First-principles data

r2SCAN+rVV10 run on parallel bilayer of Sb2Te3 with its upper layer shifted 1/6 of the cell's long diagonal from AbCaB BcAbC stacking, sites lettered from the bottom, anions in capitals, AbCaB CaBcA is at 1/3 (remark: not checked against measurements) finished: energy relative to AbCaB CaBcA stacking = 91.16 meV per unit cell, van der Waals gap (distance between facing atomic planes) = 3.597 angstrom
hybrid DFT (HSE06) run on ordered Hf0.5Zr0.5O2 (Pc), Al–Ti defect pair (Al_Zr–Ti_Hf), polar orthorhombic phase, Hf and Zr in alternate (001) planes, charge 0, spin 1/2, about C1 symmetry, nucleus: O with 1 Ti at 1.96 Å and 2 Zr at 2.03 to 2.28 Å, 2.7 Å from the atom with the most spin (remark: a lower, rearranged state exists) finished: p-projected spin magnetization within the atom's PAW sphere = 0.037 electrons